Cd2SeTe (P-3m1)
functional: PBEsol
D(E) averaged from about 0.4 eV below to about 0.4 eV above EF: 0.261 states/eV per atom

Co₅Ge₃Ni₃Si (P3m1), at 8 gigapascals
functional: PBEsol
D(E) averaged from about 0.4 eV below to about 0.4 eV above EF: 0.803 states/eV per atom
spin polarisation near the Fermi level: -7.52 %
maximum site-projected spin moment: 0.332 Bohr magnetons

AgGaNi₈Zr₂ (R3m), -1% biaxial strain parallel to (0001)
functional: PBEsol
D(E) averaged from about 0.4 eV below to about 0.4 eV above EF: 0.770 states/eV per atom

Al₉Ta₂Ti (Fmmm), +0.5% biaxial strain parallel to (001)
functional: r2SCAN
D(E) averaged from about 0.4 eV below to about 0.4 eV above EF: 0.249 states/eV per atom
strain-induced change in total energy: 0.830 meV per atom
half-trace of the in-plane stress tensor (compression negative): 1.698 GPa

Al₃Ru₂Ti (Pmmm), cell parameters taken from Ru₂CoAl₃
functional: rev-vdW-DF2
D(E) averaged from about 0.4 eV below to about 0.4 eV above EF: 0.598 states/eV per atom

AsClTa (P6₃mc)
functional: PBE
D(E) averaged from about 0.4 eV below to about 0.4 eV above EF: 0.551 states/eV per atom

BiGa₂I (P3m1)
functional: rVV10
D(E) averaged from about 0.4 eV below to about 0.4 eV above EF: 0.348 states/eV per atom

Co3NiSi8 (Cmmm), -0.8% biaxial strain in the (001) plane
functional: PBEsol
D(E) averaged from about 0.4 eV below to about 0.4 eV above EF: 0.254 states/eV per atom
strain-induced change in total energy: 1.839 meV per atom
half-trace of the in-plane stress tensor (compression negative): -2.864 GPa

Ga7N3As3Bi (R3m)
functional: LDA
D(E) averaged from about 0.4 eV below to about 0.4 eV above EF: 0.183 states/eV per atom

CrN₂Nb (P6̄m2), magnetic moments reversed on every other (101̄0) plane
functional: PBE
D(E) averaged from about 0.4 eV below to about 0.4 eV above EF: 0.530 states/eV per atom
maximum site-projected spin moment: 1.166 Bohr magnetons

WNb3S7Se (P3m1), +0.5% biaxial strain in the (0001) plane
functional: optB88-vdW
remark: doubtful
D(E) averaged from about 0.4 eV below to about 0.4 eV above EF: 0.541 states/eV per atom

Bi₂Co₃P₂ (C2/m)
functional: PBE
D(E) averaged from about 0.4 eV below to about 0.4 eV above EF: 0.870 states/eV per atom

AlCr₂N₃Ti₂ (P6₃mc), -3% biaxial strain parallel to (0001)
functional: PBE
D(E) averaged from about 0.4 eV below to about 0.4 eV above EF: 0.534 states/eV per atom
strain-induced change in total energy: 27.04 meV per atom
half-trace of the in-plane stress tensor (compression negative): -13.33 GPa

GePdPtSi (Pm), ε = -3.6% along [001], all other strain components zero
functional: r2SCAN
D(E) averaged from about 0.4 eV below to about 0.4 eV above EF: 0.246 states/eV per atom
strain-induced change in total energy: 17.72 meV per atom
axial stress under uniaxial loading (tensile positive): -10.35 GPa

Pt₃Se₁₀Ti₂ (P3̄m1)
functional: GFN1-xTB (tight binding)
D(E) averaged from about 0.4 eV below to about 0.4 eV above EF: 0.842 states/eV per atom

O₄RuTi (P2₁/c)
functional: BLYP
D(E) averaged from about 0.4 eV below to about 0.4 eV above EF: 0.651 states/eV per atom
spin polarisation near the Fermi level: -8.61 %
maximum site-projected spin moment: 0.200 Bohr magnetons

MoFe (Cmmm)
functional: PBE
D(E) averaged from about 0.4 eV below to about 0.4 eV above EF: 0.833 states/eV per atom
maximum site-projected spin moment: 2.096 Bohr magnetons

NbSe₈TaW₂ (P6̄m2), uniaxially strained by -1.5% along [112̄0]
functional: GFN1-xTB (tight binding)
D(E) averaged from about 0.4 eV below to about 0.4 eV above EF: 0.525 states/eV per atom
strain-induced change in total energy: 1.545 meV per atom
axial stress under uniaxial loading (tensile positive): -1.752 GPa

B₅N₆Sc (P6̄m2), cell parameters taken from AlB₅N₆
functional: PBE+D3(BJ)
D(E) averaged from about 0.4 eV below to about 0.4 eV above EF: 0.100 states/eV per atom

Sn4Ge9Si3 (P3m1)
functional: PBE
D(E) averaged from about 0.4 eV below to about 0.4 eV above EF: 0.122 states/eV per atom

AlN₆Sc₂Y₃ (P3m1), 7% unlike-species pairs, P3m1 ordering
functional: PBE
D(E) averaged from about 0.4 eV below to about 0.4 eV above EF: 0.036 states/eV per atom
ΔE relative to the P3m1 ordered structure (29% unlike pairs): 13.49 meV per atom

Hf₂NbO₈Zr (Pmm2)
functional: PBE
remark: doubtful
D(E) averaged from about 0.4 eV below to about 0.4 eV above EF: 0.249 states/eV per atom

TiVCo2Si2 (Pmn21), +1.5% biaxial strain in the (001) plane
functional: PBEsol
D(E) averaged from about 0.4 eV below to about 0.4 eV above EF: 0.835 states/eV per atom

Mo₂NbS₈W (Pmm2), uniaxially strained by -1% along [010]
functional: r2SCAN
D(E) averaged from about 0.4 eV below to about 0.4 eV above EF: 0.228 states/eV per atom

BaTaIr6Si4 (P6/mmm)
functional: r2SCAN
remark: doubtful
D(E) averaged from about 0.4 eV below to about 0.4 eV above EF: 0.544 states/eV per atom

Ag₂Ga₂Se₃Te (P3m1)
functional: LDA
D(E) averaged from about 0.4 eV below to about 0.4 eV above EF: 0.553 states/eV per atom

GeBiSbTe4 (C2/m), +1% biaxial strain in the (010) plane, other dimensions held
functional: r2SCAN
remark: doubtful: the average over energy may be far from the value at the Fermi level itself, and can even change the other way
D(E) averaged from about 0.4 eV below to about 0.4 eV above EF: 0.410 states/eV per atom

Pd₂SSeTe₂ (P3m1), 50% unlike-species pairs, P3m1 ordering
functional: PBE+D3(BJ)
D(E) averaged from about 0.4 eV below to about 0.4 eV above EF: 0.418 states/eV per atom

Hf₃NbO₈ (P4̄m2), at 6 gigapascals
functional: r2SCAN
remark: doubtful
D(E) averaged from about 0.4 eV below to about 0.4 eV above EF: 0.260 states/eV per atom

Cr₂SeTe (Amm2), -0.75% biaxial strain parallel to (100)
functional: LDA
D(E) averaged from about 0.4 eV below to about 0.4 eV above EF: 0.668 states/eV per atom
maximum site-projected spin moment: 3.634 Bohr magnetons

Li3FeN2 (Ibam), +3.6% shear strain between [001] and [100]
functional: PBE
D(E) averaged from about 0.4 eV below to about 0.4 eV above EF: 0.355 states/eV per atom
spin polarisation near the Fermi level: -40.14 %
maximum site-projected spin moment: 0.803 Bohr magnetons
strain-induced change in total energy: 1.916 meV per atom
shearing stress (τ): 1.929 GPa

Ge₈Si₃Sn₃ (Cm), uniaxially strained by +1.5% along [001]
functional: PBE
D(E) averaged from about 0.4 eV below to about 0.4 eV above EF: 0.089 states/eV per atom
strain-induced change in total energy: 1.283 meV per atom
axial stress under uniaxial loading (tensile positive): 1.110 GPa